{"compound": "Al8Hf3Ti", "space_group": "R3m", "system": "Zr substitutional on Hf (next to 12 Al, 1 Hf and 3 Ti), on 1 of 12 sublattice sites", "method": "hybrid DFT (HSE06)", "substitution energy [eV]": -0.33}
{"compound": "GaSi2Ta5", "space_group": "Fmmm", "system": "Zn substitutional on Ga, on 1 of 4 sublattice sites", "method": "N12", "remark": "doubtful: it includes the strain energy of another functional's geometry", "substitution energy [eV]": 1.11}
{"compound": "Bi2Sb2Te3", "space_group": "R-3m", "system": "Pb substitutional on Bi, on 1 of 8 sublattice sites", "method": "hybrid DFT (HSE06)", "remark": "doubtful: it includes the strain energy of another functional's geometry", "substitution energy [eV]": 0.52}
{"compound": "LaGaSbBi", "space_group": "P21", "system": "Ge substituting for Bi, 1 in 8", "method": "optB88-vdW", "remark": "doubtful: it includes the strain energy of another functional's geometry", "substitution energy [eV]": 0.31}
{"compound": "chalcopyrite BCuSe2", "system": "Pt substitutional on Cu, on 1 of 10 sublattice sites", "method": "DFT-LDA", "remark": "doubtful: it includes the strain energy of another functional's geometry", "substitution energy [eV]": 1.42}
{"compound": "D022 NbPd3", "system": "Hf substitutional on Pd (site 1 of 2), on 1 of 27 sublattice sites", "method": "r2SCAN+SOC", "substitution energy [eV]": 0.44}
{"compound": "GeSn", "space_group": "R-3m", "system": "Al substitutional on Sn (next to 4 Ge), on 1 of 16 sublattice sites", "method": "rev-vdW-DF2", "substitution energy [eV]": -0.19}
{"compound": "L12 Ni3Pt", "system": "Sc substitutional on Pt, on 1 of 8 sublattice sites", "method": "DFT (r2SCAN)", "remark": "doubtful: it includes the strain energy of another functional's geometry", "substitution energy [eV]": -0.61}
{"compound": "Al2Te2BrI", "space_group": "Cm", "system": "P substituting for Te (site 1 of 2), 1 in 12", "method": "HSE06+D3(BJ)", "remark": "doubtful: it includes the strain energy of another functional's geometry", "substitution energy [eV]": 1.93}
{"compound": "indium gallium zinc oxide (InGaZnO4)", "space_group": "R3m", "system": "Mg substitutional on In, on 1 of 4 sublattice sites", "method": "MACE-MPA-0 (machine-learned potential)", "substitution energy [eV]": -1.09}
{"compound": "orthorhombic BeSiN2", "space_group": "Pna21", "system": "Cu substituting for Si, 1 in 8", "method": "DFT (PBEsol)", "substitution energy [eV]": 7.71}
{"compound": "Ag2CdSiS4", "space_group": "Pmn21", "system": "Cl substituting for S (site 1 of 3), 1 in 16", "method": "hybrid DFT (HSE06)", "remark": "doubtful: it includes the strain energy of another functional's geometry", "substitution energy [eV]": 1.44}
{"compound": "Ca2IrSn8", "space_group": "P4/mmm", "system": "Sr substitutional on Ca, on 1 of 8 sublattice sites", "method": "DFT (r2SCAN)", "substitution energy [eV]": -0.10}
{"compound": "ε-titanium(II) oxide", "system": "Ru substitutional on Ti (6-fold site), on 1 of 18 sublattice sites", "method": "DFT (PBEsol)", "substitution energy [eV]": 5.20}
{"compound": "AsGa2InSb2", "space_group": "P3m1", "system": "Si substitutional on Ga (site 2 of 4), on 1 of 12 sublattice sites", "method": "DFT (PBEsol)", "remark": "doubtful", "substitution energy [eV]": 1.06}
{"compound": "Br4I2PdRb2", "space_group": "I4/mmm", "system": "Se substitutional on Br, on 1 of 16 sublattice sites", "method": "MS1", "remark": "doubtful: it includes the strain energy of another functional's geometry", "substitution energy [eV]": 1.24}
{"compound": "chalcopyrite copper thiogallate", "system": "Pt substitutional on Ga, on 1 of 8 sublattice sites", "method": "DFT (PBEsol)", "substitution energy [eV]": 2.35}
{"compound": "Ge3Y5", "space_group": "P63/mcm", "system": "Au substitutional on Ge, on 1 of 12 sublattice sites", "method": "vdW-DF", "remark": "doubtful: it includes the strain energy of another functional's geometry", "substitution energy [eV]": 0.73}
{"compound": "H2MoO3Cl2", "space_group": "Pmn21", "system": "Ta substituting for Mo, 1 in 4", "method": "r2SCAN+rVV10", "remark": "doubtful: it includes the strain energy of another functional's geometry", "substitution energy [eV]": -0.83}
{"compound": "InLaZn", "space_group": "P63mc", "system": "Mg substitutional on Zn, on 1 of 8 sublattice sites", "method": "DFT (r2SCAN)", "substitution energy [eV]": 0.40}
{"compound": "Sb2Se", "space_group": "P-3m1", "system": "Ge substituting for Sb (site 3 of 3), 1 in 24", "method": "OFR2", "remark": "doubtful: it includes the strain energy of another functional's geometry", "substitution energy [eV]": 0.41}
{"compound": "A15 Nb3Pt", "system": "Mn substitutional on Pt, on 1 of 8 sublattice sites", "method": "DFT (r2SCAN)", "substitution energy [eV]": 1.73}
{"compound": "Ca2IrInN", "space_group": "P4/mmm", "system": "O substituting for N, 1 in 6", "method": "hybrid DFT (HSE06)", "substitution energy [eV]": -1.96}
{"compound": "wurtzite cadmium monosulfide", "system": "Te substitutional on Cd, on 1 of 24 sublattice sites", "method": "DFT (PBEsol)", "substitution energy [eV]": 2.98}